Formula  Symmetry  Theory  Volume [Å³/atom]
Ba2CaPt4In3  P-4m2  r2SCAN meta-GGA  25
B₅CdEuO₁₀  P2₁/c, #14  r2SCAN meta-GGA  10
AgKO₄S  P6₃, #173  r2SCAN meta-GGA  16
B₄Mn₂Mo  Immm, #71  r2SCAN meta-GGA  9
C30H39N3O7  P1  r²SCAN+rVV10  9
In3Sb  Pmmm  r²SCAN+rVV10  27
KMnO₈P₂  P1̄, #2  r²SCAN+U  12
Bi₃In₄  R3̄, #148  r²SCAN+rVV10  30
Ge₄LaMn₄Y  P4/mmm, #123  r2SCAN meta-GGA  19
F₆LiMnSc  P3̄1c, #163  r²SCAN+U  12
FeIn₂La  Cmcm, #63  r2SCAN meta-GGA  24
Cl₅Cs₂MgTl  Immm, #71  r²SCAN+rVV10  32
Ge₂LaPdSr  C2/m, #12  r2SCAN meta-GGA  25
CaI₆Sc₂  P1̄, #2  r²SCAN+rVV10  36
Rb₃Sc₂SmTe₆  C2/m, #12  r²SCAN+rVV10  35
AgAlZr  Pnma, #62  r2SCAN meta-GGA  19